{"formula": "single Co adatom at an A step (with a square microfacet) of Rh(111)", "xc": "transition-state theory on PBEsol", "remark": "the same calculation in r2SCAN+rVV10 missed its lab check on barriers", "interlayer mass-transport rate per path, hopping mechanism, downward, at 25 °C [s⁻¹]": 310, "interlayer mass-transport rate per path, hopping mechanism, downward, at 100 °C [s⁻¹]": 31000, "interlayer mass-transport rate per path, hopping mechanism, downward, at 250 °C [s⁻¹]": 6.1e+06, "interlayer mass-transport rate per path, hopping mechanism, downward, at 400 °C [s⁻¹]": 1.1e+08}